transition-state theory on HSE06-D3(BJ)//r2SCAN+rVV10 predicts that the reaction O-BCl2* + H2O → O-BCl(OH)* + HCl (co-reactant's ligand exchange; following O-H* + BCl3 → O-BCl2* + HCl; the grafted B is bonded to two O of the surface) on monoclinic HfO2(-111) bearing 2.3 terminal OH and 2.3 bridging OH per nm² (hydroxylated) (1.31 nm² supercell) (remark: r2SCAN+rVV10 missed its lab check on barriers; the barrier may be largely the molecule's release from another site; the reference surface relaxed to a lower form) has a log10 of the reaction rate per free site (s⁻¹) from the gas phase at 1 Torr and 300 °C of -1.0, a log10 of the reaction rate per free site (s⁻¹) from the gas phase at 1 Torr and 400 °C of -0.4, a log10(kf/s⁻¹) at 100 °C starting from the adsorbed pre-reaction complex of -7.6, a log10(kf/s⁻¹) at 200 °C starting from the adsorbed pre-reaction complex of -3.1, a log10(kf/s⁻¹) at 300 °C starting from the adsorbed pre-reaction complex of -0.1 and a log10(kf/s⁻¹) at 400 °C starting from the adsorbed pre-reaction complex of 2.0.

CCSD(T)//ωB97X-D3(BJ) predicts that the gas-phase ion-pair formation e⁻ + Mg(OH)(OtBu) → Mg(OH)⁻ + OtBu⁺ (rearranged) + e⁻ (remark: not checked against measurements) has a thermochemical reaction threshold ΔE(0 K) of 9.05 eV.

LDA on r2SCAN+rVV10 geometries gives a shorted SrRuO3(001)/PbTiO3(001)/SrRuO3(001) MFM stack (tetragonal P4mm ferroelectric, RuO2 electrode termination) (17 cation planes, PbO termination, cubic perovskite SrRuO3 electrodes adopting the film's in-plane lattice, abrupt single-domain model, Ca occupying all terminal cation sites at the top interface) (remark: not checked against measurements; sensitive to spin; a band edge is near the Fermi level in r2SCAN+rVV10, so carriers may spill into the film; such voltages were far off in lab checks, mostly with the wrong sign) a built-in voltage Vbi (top minus bottom electron barrier, D = 0) of 0.08 V.

ωB97M-V/SMD//B3LYP-D4 predicts that IM3 for H₂O attack on the Si-O bond of Si(OSiH3)2F-OSiH3 (SiO2 cluster model) in aqueous solution (3 further explicit waters, in pure water, associative path; at this point: adduct) has a WBI(Si–O_leaving) of 0.67 and a leaving O atom charge (IAO) of -1.01 e.

DFT-r2SCAN predicts that interstitial nitrogen atom at a pure-edge Lomer dislocation in carbon (space group Fd-3m) (Burgers vector 1/2⟨110⟩, line along ⟨110⟩, glide plane (001), core structure: 5/7 ring, one defect per 10.1 Å of line) (remark: this method missed its lab check in Si; the crystal between the cell's cores is strongly sheared) has a defect–dislocation binding energy at EF = EV + 0.05 eV, positive for attraction of 6.63 eV and a defect–dislocation binding energy at EF = EV + 3.5 eV, positive for attraction of 8.65 eV.

RPBE//r2SCAN+rVV10 gives the reaction BH3(g) + Cl* → BH2* + HCl(g) (exchange with a surface group; the two bonds swap partners) at a surface Si atom on Cl-covered Si(111) (1.15 nm² cell) (remark: not checked against measurements) an overall reaction energy, from separated reactants to separated products of 0.57 eV.

HSE06 ΔSCF on r2SCAN+rVV10 geometries predicts that a surface Ti atom (bonded to 4 O, and to O of the adsorbate; 1.5 Å below the adsorbate-free surface's top heavy atom) beside the adsorbed product of the step OH* + MeOH → OMe* + H2O on (001)-oriented anatase TiO2 after surface hydroxylation (4.7 × 10¹⁴ terminal OH groups/cm²) (adsorption density 0.78 nm⁻²) (remark: the real surface's full reconstruction is left out; its calibration, in a metal, may not carry over; the product may have lower forms; less sure for a transition metal in a compound) has an EB(Ti 2p3/2) (adsorbate-free surface E_vac = 0, calibrated to one experimental line) of 463.41 eV.

harmonic transition-state theory on r2SCAN+rVV10//rev-vdW-DF2 predicts that the surface reaction MoOI3_ads → MoI3_ads + O_ads on tetragonal MoSi2(110) terminated by both Mo and Si atoms (remark: the same calculation in rev-vdW-DF2 missed its lab check on barriers; the barrier may be far too high, as the top wasn't joined to the reactant; no saddle, as the path falls straight to the products) has a log10(k1/s⁻¹), forward step, T = 200 °C of 7.1, a log10(k1/s⁻¹), forward step, T = 300 °C of 8.0, a log10(k1/s⁻¹), forward step, T = 400 °C of 8.7 and a log10 of the backward rate constant in site⁻¹ s⁻¹ at 300 °C and unit coverages of 9.6.

HSE06 on r2SCAN geometries predicts that an O atom (bonded to 3 In at 2.02 to 2.12 Å) in amorphous oxide of In and Ga in the atomic ratio 1:2 (defect-free, melt-quenched sample 3) (remark: such values missed their lab check; a learned potential made the glass) has a ¹⁷O NMR quadrupolar coupling parameter C_Q of 5.99 MHz.

transition-state theory with Eckart tunneling on PBE0-D3(BJ)//ωB97X-D3(BJ) predicts that the reaction of MoCl3I2 with HI to form MoCl2I3 and HCl in the gas phase (remark: the same calculation in ωB97M-V missed its lab check on rates) has a base-10 logarithm of the limiting high-pressure rate constant k∞ in cm³ molecule⁻¹ s⁻¹ at 100 °C of -15.8, a base-10 logarithm of the limiting high-pressure rate constant k∞ in cm³ molecule⁻¹ s⁻¹ at 200 °C of -15.4, a base-10 logarithm of the limiting high-pressure rate constant k∞ in cm³ molecule⁻¹ s⁻¹ at 300 °C of -15.1 and a base-10 logarithm of the limiting high-pressure rate constant k∞ in cm³ molecule⁻¹ s⁻¹ at 400 °C of -14.9.

DFT-PBEsol gives perovskite-phase CaTiO3 with 2 neodymium substituted for calcium and 1 calcium vacancy for every 8 formula units (lowest-energy configuration found, zero stress, Pmm2, pseudocubic axes a ≤ b ≤ c) (remark: not checked against measurements; the perovskite cell's tilts and polarity may come from its cation order; includes local shifts around the defects) an average polar displacement of Ti along a of 0.000 Å, a site-averaged Ti polar displacement δb of 0.000 Å and a mean Ti polar displacement along the c axis of 0.146 Å.

r2SCAN+rVV10 predicts that polar o-Hf0.5Zr0.5O2 with 6.25% of the cations replaced by Mg and 3.12% of the O sites left vacant as compensation (coherent with the (001) plane of the polar phase at 0% biaxial strain, in its own most stable orientation, one SQS supercell (Hf15Zr15Mg2O62)) has a Mg effective coordination number of 5.1, a mean bond distance of Mg to its bonded neighbours of 2.075 Å, a Hf effective coordination number of 6.6, a mean bond distance of Hf to its bonded neighbours of 2.123 Å, a Zr effective coordination number of 6.6 and a mean bond distance of Zr to its bonded neighbours of 2.141 Å.

r2SCAN ΔSCF on HSE06 geometries gives a Ga atom (bonded to 4 O at 1.81 to 1.89 Å; 1.8 Å from the defect's centre; 4.4 Å into the amorphous InGaZnO4 from the interface) at a Ga vacancy with added 3 H (charge 0; 3.0 Å into the amorphous InGaZnO4 from the interface) in a stack of amorphous SiO2 on amorphous InGaZnO4 (remark: atoms' shifts narrowly missed their lab check; one small model of the interface; includes a wider rearrangement of the stack; an unsure alignment; atoms move off their sites) a Ga 2p core-level shift with respect to the mean binding energy in the interior of a-InGaZnO4 without the defect of 0.39 eV.

r2SCAN+rVV10 on rescaled r2SCAN geometries gives Cl bound to the Al vacancy in Ti2AlC (space group P6_3/mmc) (remark: not checked against measurements) a log₁₀(N_vac/N_host) for a trapped Cl fraction of 0.5 at T = 100 °C of -51.8, a log₁₀(N_vac/N_host) for a trapped Cl fraction of 0.5 at T = 400 °C of -29.4 and a log₁₀(N_vac/N_host) for a trapped Cl fraction of 0.5 at T = 800 °C of -19.0.

PW6B95-D3(BJ)//ωB97X-D3(BJ) predicts that the reactant complex of the gas-phase reaction Ru(cyclo[CHCHCHCHN])(EtCp) + Si(OH)3(Si(OH)3) → Ru(Si(OH)3)(EtCp) + Si(OH)3(cyclo[NCHCHCHCH]) (singlet; second reactant: a molecular model of an oxygen vacancy, which is an Si-Si bond; surface modeled: silica) (remark: not checked against measurements) has an enthalpy relative to the separated reactants at 298 K of -53.9 kJ mol⁻¹.

harmonic transition-state theory on optB88-vdW//rev-vdW-DF2 gives the elementary step cyclo[C(CH2CH3)(SiH2)CHCHCHCH]* → cyclo[C(CH2CH3)(SiH)CHCHCHCH]* + H* on the Co/Si-terminated CoSi2(110) surface (remark: the same calculation in rev-vdW-DF2 missed its lab check on barriers; no saddle was found on the path) a log10(k1/s⁻¹), forward step, T = 200 °C of 12.0, a log10(k1/s⁻¹), forward step, T = 300 °C of 12.4, a log10(k1/s⁻¹), forward step, T = 400 °C of 12.6 and a log10 of the backward rate constant in site⁻¹ s⁻¹ at 300 °C and unit coverages of 12.6.

rev-vdW-DF2 gives the band of the C-H stretch of CH bonded to two C and Ru (4 modes per cell) at the reacting site before the step C5H5* + H* → CpH (earlier: CpH dissociates at a bond to H) on bare Ru(0001) (1.0 nm² cell) (remark: such values missed their lab check in r2SCAN+rVV10) a harmonic freq. (intensity-weighted avg.) of 3086 1/cm.

r2SCAN+rVV10 on rev-vdW-DF2 geometries predicts that an ordered monolayer of C6H6O (R-OH → RO* + ½ H2, R = phenyl) on bare Pt(111) (5 molecules per nm², 2 per cell) (remark: not checked against measurements) has an energy of reaction per attached molecule starting from the unfunctionalised substrate and the gas (negative if downhill) of -0.16 eV and a bare-surface work function Φ0 of 5.84 eV.

BEEF-vdW on rev-vdW-DF2 geometries predicts that an ordered monolayer of the thiol C2H6S (R-SH → RS* + ½ H2, R = ethyl) on clean Rh(111) (4.02 × 10¹⁴ molecules/cm², 1 per cell) (remark: this kind of calculation missed its lab check; such changes were mostly too negative) has a ΔΦ of -1.41 eV.

PBEsol ΔSCF on r2SCAN+rVV10 geometries predicts that an O atom (in CO; bonded to C) of reacted COS (split into CO (on Co) and S (on Co)) on clean Co(0001) (adsorption density 1.19 nm⁻²) (remark: its lab check passed, but had no case like this; other products may be lower) has an O 1s binding energy (referenced to the Fermi level, calibrated to one measured line) of 530.78 eV.

LAK on r2SCAN geometries gives an O atom (bonded to 1 In and 3 Zn; 3.08 Å from the defect) at interstitial H (charge -1; as a hydroxyl; nearest metals Zn at 2.3 Å, Zn at 2.3 Å, Zn at 2.5 Å, Zn at 2.6 Å and Zn at 2.8 Å) in amorphous In-Ga-Zn oxide (In:Ga:Zn = 2:1:3) (remark: such values missed their lab check; a learned potential made the glass; metals trap two of the electrons, and in HSE06 such forms are almost never as stable as charge +1; includes a lasting rearrangement of the glass) a ¹⁷O NMR quadrupolar coupling parameter C_Q of 1.20 MHz.

HSE06 band edges on the r2SCAN+rVV10 line-up gives a metal-ferroelectric-metal stack of (001)-oriented Pca2_1 Hf0.5Zr0.5O2 and Si-terminated CoSi2(001) at zero bias (8 cation planes thick, ordered alloy, fluorite-type CoSi2 strained to fit the film, abrupt single-domain model, polarization counted from cubic fluorite, with 1/2 O removed for each outermost cation at its top interface, polarized toward the top interface) (remark: this method missed its lab check; the electrode is strained by up to 5.1%) an n-type SBH (polarization away from the interface) of 1.93 eV, an electron Schottky barrier height with polarization pointing toward the interface of 1.73 eV, a hole injection barrier at the electrode from which the polarization points away of 3.82 eV and a hole barrier height for polarization directed toward the interface of 4.02 eV.

HISS gives a missing arsenic atom near the interface of In0.5Al0.5As coherently grown on In0.5Ga0.5As(001) (3.7 Å deep in In0.5Ga0.5As from interface 1, site coordinated by 2 Ga and 2 In) (remark: one site in one model; not converged with the cell's size; the same calculation in HSE06 missed its lab check) a spacing of the (q/q−1) and (q+1/q) charge transition levels, U_eff = ε(q/q−1) − ε(q+1/q), at q = 0 of -0.02 eV and a spacing of the (q/q−1) and (q+1/q) charge transition levels, U_eff = ε(q/q−1) − ε(q+1/q), at q = -1 of 0.46 eV.

rev-vdW-DF2 on r2SCAN+rVV10 geometries gives the reaction Si-H + H2S → Si-SH + H2 of one molecule with one Si-H bond in hydrogenated amorphous silicon carbide (SiC:H) with 42% H (modelled as Si40C44H60) (at one 1.5 Å bond picked for a low transition state, with the attacked Si bonded to 1 H and 3 C, and the leaving H to 1 Si) (remark: the same calculation in r2SCAN+rVV10 missed its lab check on reaction energies; the glass is a bond-switching model) a reaction energy (relative to the gas-phase molecule and pristine glass, by-product in the gas phase, negative if exothermic) of -0.48 eV.